Simulation summary

Task: estimate the DFT (r2SCAN) result for an O atom (bonded to 3 In; 2.77 Å from the defect) at an O vacancy holding one H (charge +1; as H on metal; the missing O was bonded to 3 In and 1 Zn; nearest metals In at 2.0 Å, In at 2.2 Å, Zn at 2.2 Å, In at 2.7 Å and In at 3.5 Å) in amorphous 5:1:3 indium-gallium-zinc oxide (remark: such values missed their lab check; a learned potential made the glass).
Answer: quadrupole coupling C_Q of ¹⁷O 5.07 MHz and field-gradient asymmetry η 0.09

Task: estimate the harmonic transition-state theory on r2SCAN+rVV10//rev-vdW-DF2 result for BCl₂* dissociation to BCl* + Cl* on B/Mo(110) with 23.2 B atoms/nm² (surface cell area 1.12 nm²) (remark: the same calculation in rev-vdW-DF2 missed its lab check on clean surfaces' barriers).
Answer: log10 of the forward rate constant in s⁻¹ (200 °C) 9.6, log10 of the forward rate constant in s⁻¹ (300 °C) 10.1, log10 of the forward rate constant in s⁻¹ (400 °C) 10.4 and log10 of the backward rate constant in s⁻¹ (300 °C, per site at unit coverages) 3.0

Q: What does DD-r2SCAN give for a Pd substitutional on Hf (Pd_Hf) in monoclinic hafnia (P2₁/c) (spin magnetic moments of 1 and 0 μB in charge states -1 and -2, respectively, metastable in charge state -1) (remark: a lower electronic state was found; such values missed their lab check)?
A: The vertical emission energy if radiative (electron capture at charge -1) is 2.35 eV and the vertical photoionization energy (electron release from charge -2) is 5.16 eV.

Task: estimate the r2SCAN+rVV10 result for bis(2,4-dimethylpentadienyl)ruthenium adsorbed on bare cubic TaN(100), distorted (1.54 nm² supercell) (remark: includes a rearrangement of the surface; its electronic state is in doubt; the adsorbed molecule has a nearly broken bond; the ideal slab's distortion is peculiar to this cell).
Answer: shortest distance from the molecule's C to the surface's Ta 2.18 Å, shortest distance from the molecule's Ru to the surface's N 2.07 Å, elongation of the molecule's most stretched Ru-C bond on adsorption 109 % and net Bader charge of the adsorbed molecule -2.19 e

Task: estimate the r2SCAN on r2SCAN+rVV10 geometries result for a surface Al atom (bonded to 6 Ru and 3 Al, and to 2 C and Cr of the adsorbate; 0.1 Å below the adsorbate-free surface's top heavy atom) beside reacted Cr(CO)6 (split into C5CrO5 (on Al and Ru) and CO (on Al and Ru)) on RuAl(110) (clean surface) (1.00 nm⁻² coverage) (remark: other products may be lower).
Answer: Bader charge of Al (ground state) 2.04 e and Bader charge of Al (with the core hole, counting its charge) 0.73 e

Q: What does CCSD(T)//PBE0-D3(BJ) give for the gas-phase reaction TaCl4(NiPr2) → TaCl4(NHiPr) + propene (remark: not checked against measurements)?
A: The reaction enthalpy at 298 K is 69.2 kJ/mol.

Task: estimate the hybrid DFT (HSE06) result for the C–C complex (C_Al–C_Al) in alpha-aluminum oxide (R3̄c) (lowest-energy structure taken separately for each charge) (remark: the supercell may bias an open shell's anisotropy; not checked against measurements).
Answer: lowest principal value of the elastic dipole (positive if it expands the crystal) (charge +4, Fermi level at the valence band top) -8.4 eV, middle principal value of the elastic dipole (positive if it expands the crystal) (charge +4, Fermi level at the valence band top) -3.9 eV and highest principal value of the elastic dipole (positive if it expands the crystal) (charge +4, Fermi level at the valence band top) 47.9 eV

Task: estimate the r2SCAN+rVV10 result for monoclinic (P21/c) Hf0.5Zr0.5O2 with Mg on 3.12% of the cation sites and compensating vacancies on 1.56% of the O sites (clamped to the polar phase's (001) plane at -2% biaxial strain, in its own lowest orientation, one quasi-random Zr16Hf15MgO63 cell) (remark: not checked against measurements).
Answer: mean static permittivity (at fixed strain) 17.3, static permittivity normal to the film (at fixed strain, with its long axis along the film's normal and its twofold axis in the film's plane) 15.0, mean optical permittivity 4.70, lowest principal static permittivity (at fixed strain) 14.6, middle principal static permittivity (at fixed strain) 18.2 and highest principal static permittivity (at fixed strain) 19.1

Q: What does ωB97M-V without VV10//ωB97X-D3(BJ) give for gaseous Ru(tBu-dad) (name: (1,4-di-tert-butyl-1,4-diazabutadiene)ruthenium) (remark: a ground state's spin is unsure)?
A: The dipole moment is 1.59 D.

Q: What does r2SCAN+rVV10 give for the reaction SiH4(g) + Cl* → H* + SiH3Cl(g) (exchange with a surface group; the two bonds swap partners) at a surface Si atom on Cl-covered Si(001)-2×1, strained by −1.5% in its plane (2.29 nm² cell) (remark: not checked against measurements)?
A: The activation barrier (from the adsorbed state) is 1.62 eV, the transition-state energy (relative to the separated reactants) is 1.49 eV and the reverse barrier (from the adsorbed products) is 1.32 eV.

Task: estimate the one-shot HSE06 on r2SCAN+rVV10 orbitals and geometries result for a free-standing (001) film of 7 cation layers cut from tetragonal (P42/nmc) ZrO2 (indexed on a 3.6 × 3.6 × 5.2 Å cell, bare) (remark: not checked against measurements; the k-mesh can miss a band edge).
Answer: electron affinity (from the bulk band edge, mean of both faces) 3.05 eV

Task: estimate the hybrid DFT (HSE06) result for As on O's site in β-Ga2O3 (C2/m) (on the O site with 4 Ga neighbours at a mean 2.01 Å, net spin 1 μB at charge +4 and 0 μB at charge +3) (remark: it has rearranged away from the named sites; one charge is never the lowest (negative U); an unsure charge correction).
Answer: mass-weighted displacement ΔQ between the charge states (+4/+3) 6.91 amu^½ Å and largest displacement of an atom between the charge states (+4/+3) 0.70 Å

Q: What does HISS give for one F atom replacing one O atom in amorphous In-Ga-Zn oxide (In:Ga:Zn atomic ratio 1:3:6) (O site with initial bond lengths O–In = 2.12, 2.29, 2.41 Å and O–Zn = 2.15 Å) (remark: a learned potential made the glass; not checked against measurements; one site in one model)?
A: The reaction energy of filling the O vacancy (negative if favourable) (from ½F2, charge 0 when empty and +1 when filled, Fermi level at the conduction band minimum) is -4.43 eV and the reaction energy of filling the O vacancy (negative if favourable) (from ½F2, charge +2 when empty and +1 when filled, Fermi level at the conduction band minimum) is -4.74 eV.

Q: What does DFT (PBEsol) give for a perovskite SrTiO₃ supercell of 4 formula units with 2 Ti replaced by Ga and 1 O removed (lowest arrangement found, stress-free, space group Amm2) (remark: not checked against measurements)?
A: The lowest zone-center optical phonon (19-atom cell, no LO-TO splitting) is 34 cm-1 and the highest zone-center optical phonon (19-atom cell, no LO-TO splitting) is 879 cm-1.

Task: estimate the DFT (PBEsol) result for a single W adatom on one pseudomorphic layer of Ru grown on Rh(111) (remark: not checked against measurements; the added element's arrangement is assumed).
Answer: hopping diffusion barrier in the easiest direction 0.554 eV

Q: What does scalar-relativistic r2SCAN give for a pair of neutral Ar and Zr atoms in vacuum (lowest state found, positive when the dipole vector (− to +) points toward Zr)?
A: The dipole moment (0.6 Å apart) is -0.29 D, the dipole moment (0.7 Å apart) is 1.90 D, the dipole moment (0.8 Å apart) is 1.93 D, the dipole moment (0.9 Å apart) is 1.08 D, the dipole moment (1 Å apart) is 1.10 D and the dipole moment (1.1 Å apart) is -0.49 D.